First-principles data

## diamond (Fd-3m) with 3.12% of the C atoms replaced by Sn (5.5×10²¹ cm⁻³), neutral dopants on a regular lattice, r2SCAN cell of the dopant-free crystal, SOC off
r2SCAN meta-GGA results
remark: not checked against measurements
mean energy of the Sn p level in the valence band above the valence band edge: -1.42 eV
bottom of the Sn p level in the valence band (above the valence band edge): -1.74 eV
upper edge of the Sn p states within the valence band, referred to the VBM: -0.97 eV
Sn p level filling (valence band): 100 %
share on Sn of the Sn p level in the valence band: 29 %

## InAs (F-43m) at 6.25% Sn occupancy of the As site (1.1×10²¹ Sn atoms per cm³), non-SOC calculation, ordered array of charge-neutral dopants, undoped r2SCAN+rVV10 cell parameters
TASK on r2SCAN geometries results
remark: not checked against measurements
mean energy of the Sn p level in the valence band above the valence band edge: -0.69 eV
bottom of the Sn p level in the valence band (above the valence band edge): -0.84 eV
upper edge of the Sn p states within the valence band, referred to the VBM: -0.58 eV
Sn p level filling (valence band): 100 %
share on Sn of the Sn p level in the valence band: 28 %